Simulation summary

Within r²SCAN+SOC, a (101̄0) slab of trigonal Hf₂Zr₃N₄ (hafnium zirconium nitride) (P3̄m1, No. 164) (11.1 Å thin film) is found to have a density of states within about 0.2 eV of the Fermi energy of 0.512 states/eV per atom.
Within DFT-PBEsol, a (101̄0) thin film of Hf₃RhPd₂Al₃ intermetallic (slab thickness of about 12 Å, indexed in the ordered cell, Pd atoms nearest the surface replaced with Pt) is found to have a density of states within about 0.2 eV of the Fermi energy of 0.714 states/eV per atom.
The (11-20) surface of RuNi2Cu2 (R-3m) (8.9 Å film) was studied in WC, where its density of states within about 0.2 eV of the Fermi energy equals 1.163 states/eV per atom.
orthorhombic AuAg₄Al intermetallic (Cmmm, No. 65) was studied in DFT-PBEsol, where its density of states within about 0.2 eV of the Fermi energy equals 0.275 states/eV per atom.
Within BEEF-vdW, a (110) slab of monoclinic Y₈Zn₂In intermetallic (C2/m, No. 12) (14.4 Å thin film) is found to have a density of states within about 0.2 eV of the Fermi energy of 1.190 states/eV per atom.
Within hybrid DFT (HSE06), tetragonal YZnSn₂ intermetallic (P4/nmm, No. 129) is found to have a density of states within about 0.2 eV of the Fermi energy of 0.338 states/eV per atom.
tetragonal TaWSi₄ (tantalum tungsten silicide) (P4/mmm, No. 123) was studied in DFT (r2SCAN), where its density of states within about 0.2 eV of the Fermi energy equals 0.196 states/eV per atom.
The (10-10) surface of Mg3ZnAl3Ge2 (P-62m) (5.8 Å film) was studied in r²SCAN-L, where its density of states within about 0.2 eV of the Fermi energy equals 0.552 states/eV per atom.
trigonal Zr₂S (zirconium sulfide) (P3̄m1, No. 164) was studied in DFT-PBEsol, where its density of states within about 0.2 eV of the Fermi energy equals 0.465 states/eV per atom and its average Fermi velocity equals 3.251 10⁵ m/s.
Within HSEsol, a (110) film of Pd5Sn (about 9 Å thick ({111} on the underlying cubic axes), with Cu for the outermost Pd) is found to have a density of states within about 0.2 eV of the Fermi energy of 0.264 states/eV per atom.
A (100) slab of tetragonal VNi₂Ga intermetallic (I4/mmm, No. 139) (5.9 Å thin film) was studied in DFT-PBEsol, where its density of states within about 0.2 eV of the Fermi energy equals 1.037 states/eV per atom.
the (010) monoclinic Sc₃SiSe₂ surface (C2/c, No. 15) (5.7 Å thin film) was studied in TM, where its density of states within about 0.2 eV of the Fermi energy equals 0.585 states/eV per atom.
Within DFT-PBEsol, rhombohedral DyTlSe₂ (dysprosium thallium selenide) (R3̄m, No. 166) (remark: doubtful) is found to have a density of states within about 0.2 eV of the Fermi energy of 1.608 states/eV per atom.
Within hybrid DFT (HSE06), a (100) slab of tetragonal BaMgAg intermetallic (P4/nmm, No. 129) (7.0 Å thin film) (remark: doubtful) is found to have a density of states within about 0.2 eV of the Fermi energy of 0.702 states/eV per atom.
A (100) slab of tetragonal Mn₃Fe₄ intermetallic (I4mm, No. 107) (4.9 Å thin film) was studied in DFT-PBEsol (remark: doubtful), where its density of states within about 0.2 eV of the Fermi energy equals 1.321 states/eV per atom, its spin polarization ratio near the Fermi energy equals -3.21 % and its maximum site-projected spin moment equals 2.802 μ_B.
A (101) slab of tetragonal Zr₅AlPb₂ intermetallic (I4/mcm, No. 140) (4.9 Å thin film) was studied in r²SCAN+rVV10, where its density of states within about 0.2 eV of the Fermi energy equals 1.058 states/eV per atom.
Within HSEsol+SOC, a (110) slab of tetragonal WIr₂Ga intermetallic (P4/mmm, No. 123) (8.0 Å thin film) is found to have a density of states within about 0.2 eV of the Fermi energy of 0.460 states/eV per atom.
The (11-20) surface of Ta2CN (P3m1) (9.7 Å film) was studied in DFT-PBEsol, where its density of states within about 0.2 eV of the Fermi energy equals 0.478 states/eV per atom.
A (001) slab of orthorhombic HfTi₅In₆ intermetallic (Immm, No. 71) (12.6 Å thin film) was studied in hybrid DFT (HSE06), where its density of states within about 0.2 eV of the Fermi energy equals 0.692 states/eV per atom.
tetragonal TaPt₂ intermetallic (I4/mmm, No. 139) was studied in hybrid DFT (HSE06), where its density of states within about 0.2 eV of the Fermi energy equals 0.303 states/eV per atom and its average Fermi velocity equals 6.468 10⁵ m/s.
A (110) slab of tetragonal ScAg₄ intermetallic (I4/m, No. 87) (9.2 Å thin film) was studied in r²SCAN+SOC, where its density of states within about 0.2 eV of the Fermi energy equals 0.556 states/eV per atom.
Within MS1, BaLaNi2As2 (P-3m1) is found to have a density of states within about 0.2 eV of the Fermi energy of 0.391 states/eV per atom.
A (110) thin film of Au₂Al intermetallic (approximately 8 Å thick, with Mg on the outermost Al sites) was studied in vdW-DF3-opt2 (remark: doubtful), where its density of states within about 0.2 eV of the Fermi energy equals 0.298 states/eV per atom.
tetragonal Au₅Cu intermetallic (P4/mmm, No. 123) was studied in r²SCAN+SOC, where its density of states within about 0.2 eV of the Fermi energy equals 0.265 states/eV per atom.